| crystal | case | theory | ⁶⁹Ga nuclear quadrupole coupling eQV_zz/h [MHz] | Voronoi spin population of the atom [electrons] |
|---|---|---|---|---|
| gallium nitride | germanium dopant on a nitrogen site, charge +1, spin 1, about C3v symmetry, nucleus: Ga with 3 N at 1.94 Å and 1 Ge at 2.26 Å, 2.26 Å from the atom with the most spin | r²SCAN on HSE06 geometries | -2.33 | -0.002 |